When ε1-Cu3Ge (Pmmn) (+1.5% biaxial strain in the (001) plane, other dimensions held) is calculated with PBEsol (remark: without LO-TO splitting), the highest Γ-point phonon frequency is 224 1/cm.